We ran r²SCAN+rVV10 on the reaction Ti(NMe2)3* → Ti(NMe2)2* + NMe2* (further dissociation; following Ti(NMe2)4 → Ti(NMe2)3* + NMe2*; the grafted Ti is bonded to three N of the surface) on bare β-Si3N4(0001) (1.50 nm² cell) (remark: the saddle may be that of another motion; so low a frequency is only rough) and found that its lower limit of the transition-state imaginary vibrational frequency is 129 cm-1. When the etch step PF3(g) → F (on 1 Al) + PF2 (on 1 Al and 1 O), with the surface's Al-O parted (PF3 breaking its P-F bond) on adsorbate-free α-Al₂O₃(0001) (1.37 nm² slab model) is calculated with r²SCAN+rVV10 (remark: so low a frequency is only rough), the lower limit of the transition-state imaginary vibrational frequency is 119 cm-1.